## MgSnBr$_6$ in #148, (0001) biaxial strain, ε = -3%
GW (G0W0 from HSE06) results
calculated minimum direct band gap: 3.226 eV

## HfPt$_2$Ni in #123
PBEsol results
N(E) within ~0.4 eV of E$_F$: 0.276 states/eV per atom

## Zr3NbC2N2 in P-6m2
r2SCAN+D3(BJ)-ATM results
formation energy per atom: -1.4 eV per atom

## ZrTi$_3$Zn$_2$N$_2$ in #6
PET-OMat-S (machine-learned potential) results
volume: 14 Å^3/atom

## AlCrH6 in R-3
AK13 results
remark: doubtful
directionally averaged hole effective mass (harmonic mean): 5.663 mₑ

## W$_2$CSe$_2$ in #166
HSE06+D3(BJ) results
volume: 16 Å^3/atom

## Hf$_4$TaW$_3$Si$_4$ in #121, (001) biaxial strain, ε = -2.25%
r2SCAN results
volume: 16 Å^3/atom

## RbSrMg$_4$ in #216
PBEsol results
remark: doubtful
N(E) within ~0.2 eV of E$_F$: 0.805 states/eV per atom

## InAl$_2$P$_2$As in #119
GFN1-xTB (tight binding) results
lowest optical-branch frequency at the BZ center (negative for an imaginary mode): 58.90 cm^-1

## Ta$_{10}$CoIr in #12
r2SCAN results
volume: 17 Å^3/atom

## silver aluminum oxide in #194
GW (G0W0 from PBE) results
calculated electronic band gap: 2.8 eV
experiment: AgAlO2 (β, cristobalite type): band gap = 2.95 eV

## SrCaMgAsSb in #36
PBEsol results
volume: 29 Å^3/atom